First-principles data

- ordered In₀.₂Al₀.₈As₀.₈Sb₀.₂ in Imm2, no. 44: HSE06 calculated energy band gap 1.27 eV
- PtPd8As2 in C2/m, (110) surface, 3.8 Å film: PBEsol calculated energy band gap 0.00 eV
- YNiAl₄Ge₂ in R3̄m, no. 166: BEEF-vdW calculated energy band gap 0.00 eV
- YbNiAl(101̄0) in P6̄2m, no. 189, film 22.8 angstroms in thickness: r2SCAN calculated energy band gap 0.00 eV
- Fe₃Pt₂Pd in P4/mmm, no. 123: rev-vdW-DF2 calculated energy band gap 0.00 eV
- TiCo2Si, (110) film, about 8 Å thick, with Rh for the outermost Co: HSE06 calculated energy band gap 0.00 eV
- CoAu₅InSn in Pm, no. 6: r2SCAN calculated energy band gap 0.00 eV
- SrCuBi in R3m: r2SCAN calculated energy band gap 0.00 eV
- cubic Mn₂FeGa: HISS calculated energy band gap 0.00 eV
- Pd3Ag in Pm-3m, (111) surface, 11.3 Å film: BEEF-vdW calculated energy band gap 0.00 eV
- Rh₂NiAl(110) in Fm3̄m, no. 225, film 4.2 angstroms in thickness: HSE06 calculated energy band gap 0.00 eV
- ScPdGa(112̄0) in P6̄m2, no. 187, film 10.9 angstroms in thickness: HSEsol calculated energy band gap 0.00 eV
- ordered W₀.₅Mo₀.₅(100) in P4/nmm, no. 129, film 6.7 angstroms in thickness: r2SCAN+SOC calculated energy band gap 0.00 eV
- Sc₂NiAl(110) in P4/mmm, no. 123, film 6.8 angstroms in thickness: HSE06 calculated energy band gap 0.00 eV
- IrPdSi₂(010) in P2₁/m, no. 11, film 10.5 angstroms in thickness: HISS calculated energy band gap 0.00 eV
- TiSnTaS₆ in Cm, no. 8, nanosheet, number of layers: 1: rVV10 calculated energy band gap 0.00 eV
- RuRh₅Al₆(001) in Immm, no. 71, film 6.3 angstroms in thickness: HSE03 calculated energy band gap 0.00 eV
- ordered GaP₀.₅As₀.₅, (0001)-oriented film, ca. 13 Å thick, outermost gallium exchanged for aluminum: HSE06 calculated energy band gap 0.00 eV
- CaScAuTe₃(100) in P2₁/m, no. 11, film 7.8 angstroms in thickness: HSE06 calculated energy band gap 0.00 eV
- Au₈Ag₃Al₂(010) in Cmmm, no. 65, film 14.9 angstroms in thickness: HSE12 calculated energy band gap 0.00 eV
- BaCuO₂(101̄0) in P3₁21, no. 152, film 16.3 angstroms in thickness: PBEsol calculated energy band gap 0.00 eV
- CdSn₅Se₆(010) in C2/m, no. 12, film 12.5 angstroms in thickness: HISS calculated energy band gap 1.34 eV
- Hf4Ni2AsP in P-1: r2SCAN+rVV10 calculated energy band gap 0.00 eV
- GaNbO₄(010) in P2/c, no. 13, film 5.6 angstroms in thickness: HISS+SOC (remark: doubtful: the cells may differ in a second way, such as a distortion that only some of them made, so their differences needn't come from the stated change) calculated energy band gap 6.17 eV